Within r2SCAN, the (310) surface of cubic perovskite Rh<sub>3</sub>YB is found to have a work function of 4.11 eV.